Formula, Space group, System, Theory, Average in-plane true stress at 0.8% biaxial strain [GPa], Average in-plane true stress at 2% biaxial strain [GPa], Average in-plane true stress at 4% biaxial strain [GPa], Average in-plane true stress at 6% biaxial strain [GPa], Average in-plane true stress at 8% biaxial strain [GPa], Average in-plane true stress at 10% biaxial strain [GPa]
zinc oxide, No. 186, "WZ, isotropic in-plane tensile strain in (10-10), out-of-plane σ_zz = 0", RPBE, 1.39, 3.49, 6.85, 9.98, 12.7, 15.0